Ag2Nb2MoO8F2 [Aem2, orthorhombic]; HSE06 hybrid DFT; theoretical Eg (direct) 2.67 eV; theoretical fundamental gap including spin–orbit effects 2.56 eV
W2Sb2O11 [R32, rhombohedral]; r²SCAN+D4; mass density 5.99 g/cm³; energy relative to competing phases 70 meV atom⁻¹
Sc6VO12 [R-3, rhombohedral]; r2SCAN meta-GGA; total magnetic moment per atom 0.05 μB/atom
perovskite SrBiO3, H at an interstitial site (H_i); the study of a defect (r²SCAN, against HSE06's band edges); E_f(defect) at EF = (EV + EC)/2 for the most favorable chemical potentials 0.83 eV
Tl(OH)2F [C2, monoclinic]; r²SCAN+rVV10; total magnetic moment per atom 0.00 μB/atom
PbGd2ZrO7 [Imma, orthorhombic]; r2SCAN meta-GGA; theoretical band gap Eg 2.51 eV
K2Nb2MoO6 [Amm2, orthorhombic]; r2SCAN meta-GGA; volume per atom 13.3 Å³ per atom
YHfRu2 [Fm-3m]; r2SCAN meta-GGA; total magnetic moment per atom 0.00 μB/atom
GeAs2O5 [Pbcn, orthorhombic]; r2SCAN meta-GGA; G 48 GPa; Young's modulus E 125 GPa
chalcopyrite CdSiAs2; derived from a search for surface states (r²SCAN) (remark: may differ on a face or cut of like energy); fraction of the bulk semilocal band gap retained at the surface 78 %
AgBiO2 [C2/c, monoclinic]; r2SCAN meta-GGA; mass density 7.95 g/cm³; energy relative to competing phases 74 meV atom⁻¹; cohesive energy Ec 3.50 eV per atom
Hf2ON2 [P1, triclinic]; HSE06 hybrid DFT; theoretical band gap Eg 3.07 eV
La6Sn6V5S22 [P-1, triclinic]; r²SCAN+rVV10; mass density 4.87 g/cm³; energy relative to competing phases 7 meV atom⁻¹; cohesive energy Ec 5.08 eV per atom; density of states at the Fermi level 0.13 per eV per atom
Tc5CoIr2 [Amm2, orthorhombic]; r2SCAN meta-GGA; formation energy per atom -0.18 eV per atom
TaNi2Ir [Cmcm, orthorhombic]; r2SCAN meta-GGA; total magnetic moment per atom 0.00 μB/atom
CrMnSi2 [P21], (10-1) surface; r²SCAN+rVV10; E_vac − EF 5.14 eV
MgH2 [P-3m1, trigonal], (0001) slab; r2SCAN meta-GGA; specific surface energy 0.02 J m⁻²
Hf2TaB2 [P4/mbm, tetragonal], spin-paired calculation; r2SCAN meta-GGA; mass density 13.40 g/cm³; cohesive energy Ec 7.17 eV per atom; density of states at the Fermi level 0.70 per eV per atom
La3Bi5O12 [P-1]; r²SCAN+U; bulk modulus B0 56 GPa
K3YIr2Te6 [C2/m, monoclinic]; HSE06 hybrid DFT; theoretical Eg (direct) 1.75 eV; theoretical fundamental gap including spin–orbit effects 1.25 eV
Pd5AgAu3In [P4/nmm, tetragonal], (001) slab; r2SCAN meta-GGA; specific surface energy 1.09 J m⁻²
PtS [P42/mmc, tetragonal], (100) slab; r²SCAN+rVV10; specific surface energy 1.33 J m⁻²
Ag5Hf2F13 [P-1, triclinic]; r²SCAN+rVV10; bulk modulus B0 80 GPa
Au2SiS3 [P-1], gap: HSE06, wavelength: 589, thickness: 500; r²SCAN+rVV10 with independent particles and HSE06's gap, where absorption reaches 1 per μm (remark: by direct transitions alone, 0.16 eV above the indirect gap); absorption onset (α = 1 μm⁻¹) 3.39 eV